formula, space group, theory, result
molybdenum pentoxide (Mo2O5), "Cmm2, no. 35", r²SCAN+U, mass density 4.70 g/cm3; energy above the convex hull of competing phases 71 meV/atom
O6 Sn2 Sr1 Tl1, "Fm-3m, no. 225", r²SCAN+rVV10, mass density 7.82 g/cm3; energy above the convex hull of competing phases 140 meV/atom; cohesion energy 4.69 eV per atom; density of states at the Fermi level 0.18 per eV per atom
HfTaN2, P63/mmc, r2SCAN, mass density 14.57 g/cm3; energy above the convex hull of competing phases 169 meV/atom; cohesion energy 7.45 eV per atom; density of states at the Fermi level 0.45 per eV per atom
Bi2 La1 Li3 O12 Te2, "I41/acd, no. 142", r2SCAN, mass density 6.74 g/cm3; energy above the convex hull of competing phases -1 meV/atom; cohesion energy 4.46 eV per atom
Br1 F3 O4 Sb4, "Pm, no. 6", r²SCAN+rVV10, mass density 5.16 g/cm3; energy above the convex hull of competing phases 31 meV/atom; cohesion energy 3.94 eV per atom
YNi4In3O14, R-3m, r²SCAN+U, mass density 6.59 g/cm3; energy above the convex hull of competing phases 56 meV/atom
Ba6 Cd7 Ge30 K2 Sn9, "R3, no. 146", r²SCAN+rVV10, mass density 5.79 g/cm3; energy above the convex hull of competing phases 36 meV/atom; cohesion energy 3.53 eV per atom
Al4 Rh1 Si2 Sr1, "R-3m, no. 166", r2SCAN, mass density 3.65 g/cm3; energy above the convex hull of competing phases 83 meV/atom; cohesion energy 4.36 eV per atom; density of states at the Fermi level 0.34 per eV per atom
Fe1 Pd3, "P63/mmc, no. 194", r2SCAN, mass density 10.82 g/cm3; energy above the convex hull of competing phases 6 meV/atom; cohesion energy 4.39 eV per atom; density of states at the Fermi level 0.48 per eV per atom
Li1 O2 Rh1, "Fd-3m, no. 227", r2SCAN, mass density 6.18 g/cm3; energy above the convex hull of competing phases 8 meV/atom; cohesion energy 4.59 eV per atom
Al1 Li1 N4 W2, "P-3m1, no. 164", r2SCAN, mass density 10.25 g/cm3; energy above the convex hull of competing phases 126 meV/atom; cohesion energy 5.95 eV per atom
In1 O4 W1, "C2/m, no. 12", PBEsol, mass density 8.41 g/cm3; energy above the convex hull of competing phases 57 meV/atom
double perovskite Ba2MgUO6, -, r2SCAN, mass density 7.12 g/cm3; energy above the convex hull of competing phases -18 meV/atom; cohesion energy 6.14 eV per atom
Al1 Sc2 Tc1, "Fm-3m, no. 225", r²SCAN+rVV10, mass density 5.00 g/cm3; energy above the convex hull of competing phases 32 meV/atom; cohesion energy 5.09 eV per atom; density of states at the Fermi level 0.49 per eV per atom
Au1 Sr2 Te1, "R-3m, no. 166", r²SCAN+rVV10, mass density 6.01 g/cm3; energy above the convex hull of competing phases 150 meV/atom; cohesion energy 3.81 eV per atom; density of states at the Fermi level 0.50 per eV per atom
HgGeS, P21/m, r²SCAN+rVV10, mass density 6.96 g/cm3; energy above the convex hull of competing phases 79 meV/atom; cohesion energy 2.73 eV per atom